Calculated properties

Formula; Symmetry; System; Functional; Vacuum work function [eV]
tetragonal Y3Ge2 (221); No. 127; -; r2SCAN meta-GGA; 3.41
tetragonal Ta4MoAs4 (210); No. 87; -; r2SCAN meta-GGA; 3.90
A15 Ta3Sn (100); -; -; r²SCAN+rVV10; 4.11
FeIr5; Cmmm; (151) surface; r2SCAN meta-GGA; 5.16
monoclinic Ti5Ta2Nb5 (11-2); No. 12; -; r2SCAN meta-GGA; 3.63
Dy5Hg2Sn; I4/mcm; (001) surface; r2SCAN meta-GGA; 3.82
hexagonal Re3Co (20-21); No. 194; -; r2SCAN meta-GGA; 5.07
tetragonal Sc3Ir5Si2 (311); No. 127; -; r2SCAN meta-GGA; 4.34
HfZn2Al; P4/mmm; (110) surface; r2SCAN meta-GGA; 4.18
tetragonal HfNiSi2 (112); No. 129; non-spin-polarized; r2SCAN meta-GGA; 4.44
La2PdCu3; Pmma; (211) surface; r2SCAN meta-GGA; 3.17
tetragonal MnCo2Ga4 (112); No. 123; -; r2SCAN meta-GGA; 4.62